DFT-r2SCAN run on VFeRhIr [#119], recoil-free γ-ray resonance absorption by iridium-193 finished: electric quadrupole splitting at the iridium nucleus = 1.84 mm/s, electric field gradient (EFG) V_zz at iridium nuclei = 11.9 ×10²¹ V/m², η of the EFG at Ir = 0.00
DFT-r2SCAN run on AlCrIrO6 [#102], recoil-free γ-ray resonance absorption by iridium-193 finished: electric quadrupole splitting at the iridium nucleus = -5.21 mm/s, electric field gradient (EFG) V_zz at iridium nuclei = -30.2 ×10²¹ V/m², η of the EFG at Ir = 0.87